formula	symmetry	system	method	residual (zero-temperature) resistivity [μΩ·cm]	residual electrical resistivity normalized by defect concentration [μΩ cm per % of sites]
cubic iridium	Fm-3m	gallium atoms randomly occupying iridium lattice sites, 12.0 defects per 100 lattice sites, static lattice, directionally averaged	PBEsol + Kubo-Greenwood	51.3	4.3